First-principles data

CdHg2ZnS4 (R3m) was studied in DFT (PBEsol), where its incompressibility equals 63 GPa.

K2Ca2BiAs (P4mm) (biaxially strained by -0.75% in the (001) plane) was studied in SevenNet-0 (machine-learned potential), where its energy relative to the unstrained structure equals 0.384 meV atom⁻¹ and its average in-plane stress (tensile positive) equals -0.212 GPa.